First-principles data

- Ba2Ru2Ge2N [C2/m]: r²SCAN Ba 5p electron count per atom (filled states) 6.0, centroid of the occupied Ba 5p PDOS (E$_F$ = 0) -13.70 eV, Ru 4d electron count per atom (filled states) 7.2, centroid of the occupied Ru 4d PDOS (E$_F$ = 0) -2.79 eV, Ge 4s electron count per atom (filled states) 1.6, centroid of the occupied Ge 4s PDOS (E$_F$ = 0) -8.68 eV
- PtAgZn$_4$ [C2/m, #12]: r²SCAN computed E$_g$^SOC 0.00 eV